First-principles data

According to r²SCAN, Zr2SbP [P63/mmc] has a K0 of 121 GPa.
At the r²SCAN level, ZrMnNi2Ga2 [P-3m1] shows a K0 of 116 GPa.
At the r2SCAN+rVV10 level, HgMoS2 [R3m] shows a K0 of 50 GPa.
According to r²SCAN, MgNb4FeGa18 [Cmmm] has a K0 of 113 GPa.
According to r²SCAN, Hf3V2O8 [P2/c] has a K0 of 169 GPa.
According to r²SCAN, HgGeSb2 [I-42d] has a K0 of 47 GPa.
According to r²SCAN, YPd4Au7 [P-1] has a K0 of 147 GPa.
At the r²SCAN level, NiB [Cmcm] shows a K0 of 278 GPa.
According to r²SCAN, Ca2MnAl3 [R-3m] has a K0 of 58 GPa.
According to GGA-PBEsol, CrTiNb8O7 [P4/mmm] has a K0 of 238 GPa.
According to r²SCAN, CdGaAsS [R3m] has a K0 of 66 GPa.
According to r2SCAN+U, Cu4SiO6 [C222] has a K0 of 134 GPa.
According to r2SCAN+U, Cu2GeO4 [I41/a] has a K0 of 113 GPa.
According to r2SCAN+U, Be4MnO5 [Cmc21] has a K0 of 199 GPa.
At the r²SCAN level, Nb3MnC [Cmcm] shows a K0 of 162 GPa.
According to r2SCAN+U, CoFe3Sc3SnO12 [P63mc] has a K0 of 172 GPa.
At the r2SCAN+rVV10 level, YAlSiTe [P3m1] shows a K0 of 67 GPa.
According to r²SCAN, Mn6Ga2Ge [C2/m] has a K0 of 80 GPa.
According to r2SCAN+D4, Ge2Sb4Se3 [R-3m] has a K0 of 32 GPa.
According to r²SCAN, Li7VAl7Si8 [F-43m] has a K0 of 66 GPa.
According to r²SCAN, Ba6MgF14 [R-3] has a K0 of 57 GPa.
At the r2SCAN+U level, CaLaCuFeO5 [P4mm] shows a K0 of 112 GPa.
At the GGA-PBEsol level, Co10Be11Al5 [P4/mmm] shows a K0 of 185 GPa.
At the r²SCAN level, Ba8Sc2Cr4Hf5V2As2O20 [P4/mmm] shows a K0 of 123 GPa.
According to r²SCAN, K3MnGa2O6(OH)4 [P1] has a K0 of 28 GPa.
According to r2SCAN+rVV10, BaTi(BO3)2 [P63/m] has a K0 of 112 GPa.
According to r²SCAN, CaLaCo2N2 [P-4m2] has a K0 of 118 GPa.
At the r²SCAN level, TaCo2Zn [Fm-3m] shows a K0 of 194 GPa.
At the r²SCAN level, CoMn4FeN4 [Cmmm] shows a K0 of 146 GPa.
As measured, LiNO3 (R-3c) has a bulk modulus of 40 GPa. According to r²SCAN, LiNO3 [P4332] has a K0 of 14 GPa.
According to r²SCAN, Ti3CrAl2N2 [P63/mmc] has a K0 of 153 GPa.
At the r²SCAN level, Ti4MoNi3 [P4/mmm] shows a K0 of 174 GPa.